Relaxed structures from a DFT study of these cases:
- an N dangling bond (backed by two Si) with added OH near the interface of nitrided SiO2 on Si(001)
- an N dangling bond (backed by two Si) near the interface of nitrided SiO2 on Si(001)

They can include metastable forms and reference structures, such as a clean host or a free molecule. Learned potentials proposed many of the starting structures, and made any amorphous part.

A periodic cell (H5N9O80Si169), relaxed in r2SCAN:
263
Lattice="12.1738 0 0 0 12.1738 0 0.1774 0.0424 29.7856" pbc="T T T"
O 0.762 5.756 0.13
O 4.875 9.85 0.161
O 7.17 2.523 0.269
Si 10.702 11.706 0.325
Si 1.626 0.256 0.374
Si 8.709 3.034 0.553
O 1.307 3.395 0.634
Si 4.047 5.372 0.565
Si 10.762 7.868 0.603
Si 6.366 10.38 0.612
Si 8.48 6.98 0.735
Si 3.428 9.276 0.714
Si 5.732 1.909 0.771
Si 0.078 6.325 1.552
Si 9.78 1.251 1.716
Si 1.426 2.194 1.74
Si 10.94 9.865 1.814
Si 8.586 4.947 1.896
Si 3.761 7.288 1.873
Si 7.349 8.646 1.9
Si 6.103 0.017 2.05
Si 4.855 3.688 1.966
Si 2.429 10.918 1.98
Si 11.642 1.834 3.084
Si 10.553 5.425 3.082
Si 1.839 6.751 3.121
Si 8.037 0.611 3.232
Si 6.74 4.331 3.243
Si 5.558 7.921 3.244
Si 9.164 9.28 3.25
Si 0.595 10.293 3.249
Si 3.066 2.967 3.273
Si 4.234 11.627 3.329
Si 9.854 7.318 4.443
Si 0.034 0.023 4.526
Si 11.056 3.639 4.518
Si 2.422 4.885 4.497
Si 7.383 2.468 4.552
Si 6.147 6.121 4.622
Si 1.251 8.498 4.59
Si 4.897 9.749 4.588
Si 3.697 1.243 4.705
Si 8.583 11.021 4.671
Si 9.214 3.076 5.899
Si 0.655 4.276 5.918
Si 4.265 5.489 5.891
Si 8.03 6.726 5.881
Si 11.599 7.91 5.92
Si 3.082 9.126 5.938
Si 1.83 0.618 5.96
Si 5.574 1.857 5.962
Si 6.725 10.377 5.95
Si 10.435 11.609 5.966
Si 6.142 0.02 7.317
Si 9.809 1.264 7.293
Si 1.259 2.468 7.297
Si 4.917 3.691 7.283
Si 8.604 4.907 7.268
Si 12.216 6.098 7.284
Si 3.688 7.299 7.29
Si 7.379 8.535 7.267
Si 11.023 9.747 7.289
Si 2.47 10.954 7.291
Si 7.987 0.627 8.643
Si 3.093 3.07 8.649
Si 6.754 4.314 8.627
Si 5.539 7.913 8.624
Si 9.187 9.152 8.645
Si 4.299 11.578 8.645
Si 11.62 1.868 8.664
Si 10.407 5.515 8.656
Si 1.866 6.705 8.657
Si 0.67 10.334 8.663
Si 3.686 1.232 9.991
Si 7.371 2.469 9.965
Si 11.031 3.704 10.011
Si 2.506 4.901 10.03
Si 6.153 6.123 10.026
Si 9.79 7.336 10.027
Si 1.262 8.514 10.042
Si 4.903 9.735 9.99
Si 8.581 10.971 10.005
Si 0.063 12.185 9.983
Si 5.531 1.855 11.297
Si 9.194 3.096 11.325
Si 6.732 10.347 11.333
Si 10.427 11.571 11.34
Si 1.874 0.605 11.366
Si 0.683 4.288 11.386
Si 4.328 5.544 11.407
Si 7.974 6.724 11.402
Si 11.602 7.934 11.412
Si 3.089 9.128 11.396
Si 9.842 1.263 12.624
Si 6.084 12.185 12.634
Si 1.315 2.444 12.715
Si 4.99 3.677 12.678
Si 8.591 4.876 12.746
Si 7.343 8.557 12.748
Si 12.222 6.096 12.759
Si 3.715 7.361 12.83
Si 11.001 9.781 12.766
Si 2.428 10.943 12.751
Si 7.962 0.663 13.851
Si 11.653 1.819 14.042
Si 3.194 3.055 14.016
Si 4.274 11.562 14.042
Si 6.774 4.255 14.11
Si 10.419 5.423 14.127
Si 1.833 6.737 14.148
Si 9.161 9.188 14.102
Si 5.571 7.984 14.2
Si 0.618 10.36 14.197
Si 8.53 11.139 15.307
Si 3.76 1.232 15.386
Si 7.412 2.364 15.354
Si 2.534 4.843 15.363
Si 9.79 7.294 15.378
Si 12.193 0.056 15.532
Si 11.051 3.574 15.488
Si 6.169 6.052 15.495
Si 1.189 8.528 15.598
Si 4.966 9.89 15.557
Si 5.76 1.292 16.626
Si 1.869 0.923 16.745
Si 9.37 2.421 16.662
Si 0.89 3.875 16.703
Si 4.179 5.822 16.727
Si 7.931 6.981 16.727
Si 6.624 11.235 16.7
Si 10.119 12.185 16.693
Si 3.195 8.893 16.808
Si 11.385 8.079 16.881
H 10.794 9.446 16.934
O 3.717 7.36 17.031
O 7.246 8.496 17.019
O 1.395 2.413 17.284
H 5.588 1.857 17.991
O 0.747 4.912 17.952
O 2.33 12.156 18.013
O 9.019 3.237 18.087
O 4.247 5.167 18.224
N 9.967 11.351 18.243
N 3.017 9.492 18.449
O 0.419 10.47 18.367
N 7.192 10.815 18.363
Si 7.048 9.111 18.525
Si 1.955 10.794 18.817
Si 8.419 6.698 19.019
O 5.577 8.741 19.048
Si 8.482 11.682 19.1
Si 11.204 7.475 19.233
Si 11.206 10.58 19.201
O 8.203 1.112 19.273
O 8.15 8.294 19.41
Si 8.387 2.715 19.49
Si 0.858 5.236 19.531
O 7.153 5.862 19.562
Si 4.076 8.745 19.619
Si 3.822 5.595 19.738
N 9.963 6.214 19.656
O 0.442 6.802 19.724
O 6.915 3.305 19.876
O 3.719 7.197 19.948
N 10.97 9.023 20.048
O 2.354 4.983 20.079
O 11.899 4.345 20.269
O 1.949 11.02 20.415
O 11.361 11.702 20.382
Si 6.557 4.742 20.552
O 8.773 11.187 20.622
Si 10.383 4.807 20.676
O 4.958 4.932 20.688
N 9.413 3.313 20.766
O 4.035 9.622 20.987
Si 10.116 11.691 21.422
Si 2.886 10.559 21.65
Si 10.716 9.016 21.784
O 7.347 4.993 21.948
O 9.908 0.925 22.087
O 10.514 5.361 22.215
O 9.388 8.21 22.23
Si 9.322 2.409 22.272
O 3.414 11.923 22.326
O 10.49 10.503 22.425
O 11.998 8.451 22.601
O 2.129 9.675 22.756
O 7.828 2.202 22.898
O 5.801 0.481 23.025
O 10.327 3.053 23.346
Si 7.051 5.632 23.404
Si 10.987 4.513 23.516
O 5.454 5.507 23.489
Si 4.277 0.305 23.558
O 0.419 4.413 23.608
O 7.436 7.199 23.572
Si 0.907 9.099 23.621
Si 8.724 8.186 23.72
Si 6.957 1.237 23.882
O 2.88 5.247 23.993
O 3.802 1.75 24.154
O 8.349 9.671 24.287
O 7.89 0.105 24.529
O 7.805 4.754 24.539
O 0.334 10.289 24.547
Si 4.352 5.433 24.637
O 1.383 7.915 24.61
Si 1.567 4.63 24.715
H 9.673 7.59 24.653
O 4.176 11.394 24.759
O 10.38 5.106 24.886
O 6.164 2.071 25.038
Si 8.687 11.022 25.134
O 10.249 11.464 25.096
Si 4.622 2.465 25.397
O 4.602 4.089 25.506
O 4.493 6.799 25.491
O 1.884 3.288 25.555
Si 9.006 4.659 25.629
Si 11.629 10.923 25.732
O 1.084 5.642 25.859
O 5.362 9.381 25.913
Si 0.865 7.212 25.972
O 9.171 3.169 26.239
Si 4.357 10.643 26.161
O 11.468 7.407 26.254
Si 5.245 7.851 26.469
O 0.319 12.053 26.494
O 2.967 9.982 26.7
O 8.293 10.786 26.688
O 8.722 5.66 26.844
O 6.715 7.327 26.81
N 3.82 2.032 26.895
O 11.235 9.865 26.88
Si 2.337 2.928 27.072
O 1.668 7.771 27.246
O 9.181 8.209 27.264
Si 10.783 8.398 27.323
O 4.839 11.715 27.291
O 7.099 1.508 27.375
Si 8.132 7.001 27.49
O 10.909 1.604 27.566
Si 9.495 2.34 27.592
Si 2.847 8.728 27.731
Si 12.299 0.84 27.785
N 8.385 1.064 27.838
O 1.246 1.98 27.751
O 4.272 7.936 27.767
O 2.365 4.243 28.047
Si 4.183 0.818 28.064
Si 8.463 11.544 28.108
H 6.686 1.861 28.174
O 9.493 3.384 28.848
O 11.319 8.105 28.806
O 2.903 0.317 28.929
O 9.892 11.314 28.861
O 7.309 10.915 29.049
O 7.93 6.774 29.064
O 5.16 1.497 29.173
H 5.149 5.598 29.2
O 2.559 9.19 29.241
N 0.224 0.082 29.36
Si 2.11 4.689 29.603

A periodic cell (H5N9O80Si169), relaxed in r2SCAN:
263
Lattice="12.1738 0 0 0 12.1738 0 0.1774 0.0424 29.7856" pbc="T T T"
O 0.768 5.765 0.125
O 4.867 9.851 0.16
Si 1.616 0.252 0.338
O 7.188 2.539 0.281
Si 10.686 11.716 0.322
Si 8.717 3.042 0.558
O 1.305 3.404 0.627
Si 4.056 5.374 0.565
Si 10.764 7.872 0.601
Si 6.358 10.383 0.612
Si 5.747 1.919 0.727
Si 8.483 6.988 0.736
Si 3.422 9.276 0.716
Si 0.084 6.333 1.548
Si 9.783 1.258 1.72
Si 1.438 2.19 1.718
Si 10.939 9.873 1.805
Si 8.595 4.956 1.895
Si 3.764 7.29 1.871
Si 7.349 8.651 1.897
Si 6.112 0.035 2.03
Si 4.874 3.683 1.952
Si 2.427 10.931 1.964
Si 11.655 1.833 3.075
Si 10.562 5.43 3.078
Si 1.843 6.753 3.118
Si 8.038 0.613 3.227
Si 6.746 4.337 3.236
Si 5.56 7.923 3.242
Si 9.166 9.284 3.245
Si 0.597 10.3 3.238
Si 3.078 2.967 3.254
Si 4.242 11.637 3.309
Si 9.859 7.322 4.438
Si 0.038 0.025 4.521
Si 7.386 2.471 4.544
Si 11.064 3.639 4.508
Si 2.428 4.881 4.485
Si 6.152 6.123 4.617
Si 1.254 8.504 4.581
Si 4.899 9.758 4.575
Si 3.702 1.245 4.692
Si 8.587 11.024 4.666
Si 9.219 3.077 5.889
Si 0.661 4.277 5.909
Si 4.268 5.49 5.882
Si 8.034 6.729 5.875
Si 11.604 7.915 5.913
Si 3.086 9.131 5.928
Si 6.727 10.38 5.941
Si 1.836 0.619 5.951
Si 5.576 1.859 5.952
Si 10.438 11.611 5.96
Si 6.144 0.022 7.308
Si 9.812 1.266 7.286
Si 1.262 2.469 7.289
Si 4.919 3.692 7.275
Si 8.608 4.908 7.26
Si 0.046 6.1 7.275
Si 3.691 7.301 7.278
Si 7.381 8.538 7.259
Si 11.026 9.75 7.284
Si 2.473 10.956 7.284
Si 7.989 0.629 8.635
Si 3.095 3.071 8.642
Si 6.757 4.314 8.617
Si 10.411 5.516 8.648
Si 1.869 6.707 8.648
Si 5.54 7.914 8.615
Si 9.189 9.154 8.637
Si 4.302 11.579 8.638
Si 11.623 1.869 8.656
Si 0.673 10.336 8.657
Si 3.687 1.233 9.984
Si 7.372 2.47 9.957
Si 11.033 3.705 10.003
Si 2.508 4.902 10.022
Si 6.155 6.123 10.017
Si 9.791 7.337 10.018
Si 1.263 8.514 10.034
Si 4.904 9.735 9.983
Si 8.582 10.972 9.997
Si 0.065 12.186 9.977
Si 5.532 1.856 11.29
Si 9.195 3.096 11.317
Si 6.734 10.347 11.326
Si 10.427 11.572 11.333
Si 1.875 0.606 11.359
Si 0.685 4.288 11.378
Si 4.329 5.543 11.399
Si 7.975 6.724 11.393
Si 11.603 7.934 11.403
Si 3.09 9.128 11.388
Si 9.843 1.264 12.616
Si 6.084 12.186 12.626
Si 1.315 2.445 12.707
Si 4.989 3.677 12.672
Si 8.591 4.875 12.737
Si 7.344 8.556 12.74
Si 2.428 10.943 12.743
Si 12.221 6.096 12.751
Si 3.715 7.36 12.822
Si 11.001 9.78 12.758
Si 7.962 0.663 13.843
Si 11.653 1.818 14.034
Si 3.192 3.056 14.01
Si 4.273 11.562 14.034
Si 6.774 4.255 14.102
Si 10.419 5.422 14.118
Si 1.832 6.736 14.14
Si 9.162 9.186 14.094
Si 5.571 7.983 14.191
Si 0.617 10.36 14.189
Si 7.412 2.363 15.348
Si 8.529 11.137 15.299
Si 3.759 1.232 15.378
Si 2.53 4.843 15.358
Si 9.789 7.292 15.371
Si 12.191 0.055 15.524
Si 11.05 3.573 15.48
Si 6.168 6.05 15.488
Si 4.964 9.888 15.547
Si 1.187 8.527 15.59
Si 5.759 1.291 16.618
Si 1.867 0.922 16.738
Si 9.369 2.419 16.655
Si 0.886 3.873 16.699
Si 4.177 5.821 16.719
Si 7.93 6.979 16.719
Si 6.621 11.233 16.69
Si 10.117 12.183 16.684
Si 3.193 8.892 16.798
Si 11.383 8.076 16.874
H 10.792 9.443 16.931
O 3.716 7.359 17.026
O 7.245 8.493 17.012
O 1.394 2.411 17.279
H 5.588 1.853 17.985
O 0.735 4.904 17.953
O 2.328 12.155 18.007
O 9.019 3.232 18.084
O 4.242 5.165 18.217
N 9.963 11.35 18.236
N 3.013 9.489 18.441
O 0.414 10.472 18.36
N 7.187 10.812 18.355
Si 7.044 9.108 18.517
Si 1.951 10.792 18.808
Si 8.416 6.696 19.014
O 5.574 8.737 19.041
Si 8.477 11.677 19.091
Si 11.202 7.473 19.227
Si 11.202 10.58 19.193
O 8.199 1.107 19.273
O 8.146 8.291 19.405
Si 8.384 2.711 19.483
Si 0.852 5.232 19.53
O 7.151 5.859 19.558
Si 4.072 8.74 19.609
Si 3.817 5.591 19.73
N 9.959 6.212 19.658
O 0.438 6.8 19.721
O 6.912 3.301 19.87
O 3.714 7.194 19.942
N 10.969 9.022 20.041
O 2.349 4.979 20.074
O 11.894 4.347 20.278
O 1.941 11.014 20.407
O 11.352 11.703 20.377
Si 6.552 4.738 20.543
O 8.766 11.175 20.612
Si 10.376 4.806 20.68
O 4.954 4.927 20.679
N 9.405 3.309 20.766
O 4.031 9.617 20.978
Si 10.105 11.684 21.413
Si 2.881 10.553 21.638
Si 10.718 9.014 21.776
O 7.34 4.984 21.943
O 9.877 0.914 22.084
O 10.499 5.351 22.224
O 9.393 8.204 22.223
Si 9.312 2.405 22.268
O 3.41 11.92 22.311
O 10.486 10.499 22.419
O 12 8.451 22.594
O 2.129 9.676 22.754
O 7.815 2.204 22.911
O 5.795 0.472 23.013
O 10.321 3.037 23.345
Si 7.041 5.636 23.391
Si 4.269 0.295 23.546
Si 10.975 4.5 23.522
O 5.441 5.527 23.467
O 0.408 4.41 23.613
O 7.435 7.199 23.557
Si 0.908 9.096 23.617
Si 8.727 8.178 23.711
Si 6.955 1.209 23.865
O 2.876 5.248 23.995
O 3.816 1.753 24.129
O 8.351 9.664 24.279
O 7.888 0.096 24.535
O 7.78 4.756 24.538
O 0.334 10.281 24.547
Si 4.353 5.432 24.627
H 9.67 7.576 24.646
O 1.387 7.909 24.601
Si 1.56 4.634 24.715
O 4.164 11.396 24.752
O 10.362 5.076 24.897
O 6.163 1.989 25.094
Si 8.693 11.006 25.134
O 10.25 11.456 25.089
Si 4.595 2.452 25.399
O 1.897 3.293 25.548
O 4.635 4.072 25.466
O 4.499 6.784 25.499
Si 8.976 4.655 25.634
Si 11.633 10.923 25.731
O 1.073 5.642 25.858
O 5.349 9.381 25.898
Si 0.865 7.215 25.967
O 11.467 7.422 26.24
Si 4.35 10.646 26.159
O 9.092 3.16 26.25
Si 5.242 7.854 26.467
O 0.321 12.062 26.48
H 6.983 1.607 26.556
O 2.962 9.988 26.703
O 8.287 10.783 26.683
O 8.711 5.666 26.841
O 6.717 7.344 26.806
N 3.8 2.027 26.887
O 11.238 9.875 26.887
Si 2.322 2.933 27.075
O 1.668 7.773 27.238
O 9.184 8.214 27.253
Si 10.785 8.403 27.321
O 4.846 11.728 27.272
O 7.014 1.527 27.524
O 10.866 1.578 27.522
Si 8.13 7.012 27.49
Si 9.462 2.335 27.603
O 1.2 2.011 27.738
Si 2.844 8.732 27.733
Si 12.274 0.849 27.771
N 8.341 1.064 27.824
O 4.27 7.942 27.763
O 2.369 4.249 28.043
Si 4.172 0.815 28.067
Si 8.44 11.546 28.107
O 11.321 8.099 28.799
O 2.847 0.279 28.853
O 9.515 3.378 28.852
O 9.868 11.326 28.861
O 7.291 10.898 29.035
O 7.932 6.786 29.062
O 5.04 1.487 29.241
H 5.148 5.611 29.196
O 2.552 9.183 29.242
N 0.2 0.095 29.345
Si 2.117 4.697 29.602

A periodic cell (H5N9O80Si169), relaxed in HSE06:
263
Lattice="12.1738 0 0 0 12.1738 0 0.1774 0.0424 29.7856" pbc="T T T"
O 0.758 5.749 0.163
O 4.88 9.84 0.189
O 7.192 2.536 0.32
Si 10.688 11.731 0.341
Si 1.613 0.261 0.359
Si 8.719 3.041 0.585
Si 4.043 5.369 0.599
Si 10.766 7.874 0.629
Si 6.366 10.383 0.634
Si 5.748 1.919 0.747
O 1.303 3.393 0.659
Si 3.432 9.272 0.733
Si 8.493 6.985 0.763
Si 0.08 6.33 1.577
Si 9.785 1.262 1.749
Si 1.434 2.186 1.752
Si 10.938 9.881 1.822
Si 8.597 4.954 1.922
Si 3.761 7.288 1.898
Si 7.351 8.649 1.916
Si 4.874 3.681 1.976
Si 2.428 10.928 1.974
Si 6.109 0.034 2.05
Si 11.653 1.833 3.104
Si 10.562 5.431 3.102
Si 1.841 6.755 3.143
Si 8.037 0.611 3.246
Si 3.079 2.965 3.278
Si 6.745 4.336 3.257
Si 5.562 7.921 3.26
Si 9.167 9.285 3.26
Si 0.599 10.3 3.253
Si 4.238 11.636 3.325
Si 0.04 0.022 4.538
Si 11.065 3.64 4.53
Si 2.429 4.881 4.502
Si 9.859 7.324 4.452
Si 7.387 2.47 4.561
Si 6.152 6.122 4.635
Si 1.252 8.507 4.598
Si 4.899 9.757 4.588
Si 3.702 1.242 4.711
Si 8.586 11.023 4.682
Si 9.219 3.077 5.904
Si 0.663 4.276 5.926
Si 4.269 5.489 5.896
Si 8.036 6.729 5.887
Si 11.602 7.916 5.927
Si 3.087 9.13 5.94
Si 1.836 0.617 5.967
Si 5.578 1.857 5.966
Si 6.726 10.378 5.954
Si 10.439 11.609 5.974
Si 6.145 0.021 7.319
Si 9.814 1.266 7.296
Si 1.264 2.468 7.302
Si 4.92 3.691 7.286
Si 8.609 4.908 7.27
Si 0.047 6.101 7.286
Si 3.691 7.3 7.289
Si 7.381 8.537 7.269
Si 11.026 9.749 7.296
Si 2.475 10.954 7.295
Si 7.991 0.628 8.643
Si 6.758 4.314 8.625
Si 5.541 7.913 8.622
Si 9.189 9.152 8.645
Si 4.304 11.578 8.646
Si 11.624 1.868 8.665
Si 3.097 3.069 8.652
Si 10.412 5.516 8.655
Si 1.871 6.705 8.656
Si 0.675 10.334 8.665
Si 3.69 1.231 9.99
Si 7.374 2.469 9.962
Si 11.036 3.705 10.009
Si 2.51 4.901 10.028
Si 6.155 6.122 10.023
Si 9.792 7.335 10.023
Si 1.265 8.512 10.04
Si 4.906 9.733 9.988
Si 8.584 10.971 10.001
Si 0.068 12.185 9.981
Si 5.535 1.854 11.293
Si 9.197 3.096 11.32
Si 6.736 10.346 11.327
Si 10.43 11.569 11.333
Si 1.878 0.603 11.361
Si 0.686 4.288 11.382
Si 4.331 5.542 11.403
Si 7.976 6.722 11.396
Si 11.604 7.931 11.405
Si 3.092 9.125 11.39
Si 9.846 1.261 12.611
Si 6.087 12.183 12.626
Si 1.319 2.443 12.706
Si 4.993 3.676 12.672
Si 8.593 4.875 12.74
Si 7.346 8.556 12.738
Si 2.43 10.939 12.742
Si 12.221 6.096 12.753
Si 3.716 7.358 12.823
Si 11.004 9.778 12.755
Si 7.967 0.66 13.837
Si 11.655 1.815 14.026
Si 3.197 3.052 14.007
Si 4.277 11.557 14.03
Si 6.778 4.252 14.102
Si 10.419 5.422 14.121
Si 1.832 6.736 14.138
Si 9.166 9.183 14.088
Si 5.574 7.981 14.188
Si 0.62 10.355 14.184
Si 7.416 2.356 15.34
Si 8.539 11.134 15.289
Si 3.762 1.225 15.371
Si 2.53 4.841 15.351
Si 9.789 7.296 15.371
Si 12.196 0.054 15.513
Si 11.051 3.565 15.471
Si 6.171 6.051 15.482
Si 4.97 9.883 15.541
Si 1.188 8.527 15.589
Si 5.766 1.276 16.602
Si 9.373 2.408 16.647
Si 1.87 0.917 16.729
Si 0.888 3.864 16.688
Si 4.177 5.824 16.706
Si 7.927 6.983 16.718
Si 6.633 11.223 16.675
Si 10.124 12.181 16.672
Si 3.197 8.893 16.796
Si 11.381 8.09 16.87
H 10.795 9.46 16.92
O 3.718 7.361 17.007
O 7.231 8.488 17.014
O 1.396 2.404 17.262
O 0.734 4.89 17.942
H 5.593 1.836 17.968
O 2.325 12.148 17.995
O 9.029 3.22 18.075
O 4.241 5.169 18.201
N 9.975 11.353 18.224
N 7.202 10.812 18.336
N 3.019 9.49 18.438
O 0.423 10.46 18.367
Si 7.045 9.111 18.514
Si 1.958 10.792 18.807
Si 8.418 6.696 19.01
O 5.577 8.764 19.053
Si 8.488 11.68 19.073
Si 11.197 7.474 19.221
Si 11.204 10.576 19.187
O 8.208 1.107 19.26
O 8.141 8.287 19.398
Si 8.391 2.709 19.475
Si 0.851 5.231 19.513
O 7.166 5.848 19.557
Si 4.074 8.743 19.61
Si 3.821 5.592 19.714
N 9.961 6.214 19.653
O 0.435 6.796 19.697
O 6.919 3.297 19.862
O 3.728 7.193 19.927
N 10.964 9.021 20.038
O 2.35 4.989 20.056
O 11.895 4.348 20.263
O 1.96 11.027 20.403
O 11.36 11.699 20.366
Si 6.555 4.731 20.537
O 8.776 11.181 20.593
Si 10.382 4.807 20.674
O 4.957 4.922 20.657
N 9.404 3.314 20.761
O 4.017 9.602 20.987
Si 10.111 11.69 21.395
Si 2.88 10.553 21.643
Si 10.712 9.026 21.773
O 7.325 4.976 21.944
O 9.884 0.922 22.056
O 10.515 5.34 22.218
O 9.391 8.221 22.23
Si 9.316 2.406 22.262
O 3.422 11.909 22.324
O 10.481 10.512 22.406
O 11.993 8.471 22.594
O 2.113 9.69 22.757
O 7.83 2.192 22.922
O 5.797 0.476 23.02
O 10.331 3.031 23.334
Si 7.038 5.637 23.39
Si 10.98 4.493 23.522
O 5.44 5.538 23.469
O 7.441 7.196 23.548
Si 4.276 0.285 23.559
O 0.411 4.409 23.635
Si 0.894 9.112 23.623
Si 8.723 8.184 23.714
Si 6.958 1.206 23.874
O 2.879 5.263 24.014
O 3.816 1.736 24.149
O 8.341 9.66 24.298
O 7.881 0.087 24.546
O 7.777 4.761 24.538
Si 4.361 5.434 24.634
H 9.668 7.581 24.648
O 1.362 7.923 24.608
O 0.326 10.293 24.558
Si 1.565 4.646 24.73
O 4.183 11.385 24.764
O 10.351 5.07 24.887
O 6.162 1.98 25.103
O 10.239 11.441 25.102
Si 8.683 11.002 25.151
Si 4.595 2.449 25.408
O 4.642 4.066 25.456
O 4.525 6.777 25.514
O 1.91 3.313 25.568
Si 8.971 4.66 25.635
Si 11.622 10.92 25.746
O 1.077 5.659 25.866
O 5.35 9.38 25.929
Si 0.857 7.228 25.977
Si 4.355 10.648 26.178
O 9.095 3.177 26.273
O 11.463 7.415 26.268
Si 5.244 7.852 26.49
O 0.296 12.061 26.502
H 6.979 1.619 26.57
O 2.969 9.994 26.723
O 8.285 10.795 26.705
O 8.701 5.677 26.835
N 3.805 2.042 26.904
O 6.713 7.354 26.857
O 11.236 9.866 26.897
Si 2.323 2.939 27.092
O 1.661 7.795 27.242
O 9.184 8.211 27.275
Si 10.784 8.4 27.345
O 4.833 11.74 27.287
O 7.027 1.539 27.533
O 10.866 1.596 27.544
Si 8.134 7.011 27.513
Si 9.46 2.345 27.623
O 1.2 2.006 27.731
Si 2.844 8.736 27.745
Si 12.267 0.856 27.786
N 8.331 1.078 27.829
O 4.257 7.931 27.771
Si 4.173 0.83 28.085
O 2.36 4.239 28.079
Si 8.441 11.562 28.125
O 11.309 8.104 28.827
O 2.851 0.311 28.884
O 9.511 3.376 28.88
O 9.869 11.355 28.881
O 7.963 6.768 29.085
O 7.306 10.909 29.066
H 5.131 5.612 29.228
O 5.052 1.493 29.254
O 2.567 9.18 29.257
N 0.199 0.111 29.364
Si 2.106 4.686 29.636
